Simulation summary

Crystal	System	Theory	Remark	Quadrupole coupling C_Q of ⁷¹Ga [MHz]
amorphous In-Ga oxide (In:Ga = 1:5)	Ga atom (bonded to 5 O; 2.81 Å from the defect) at interstitial H (charge +1; as a hydroxyl; nearest metals Ga at 2.4 Å, Ga at 2.5 Å, Ga at 2.6 Å, In at 2.8 Å and Ga at 2.8 Å)	HSE06 on r2SCAN geometries	such values missed their lab check; a learned potential made the glass	-14.7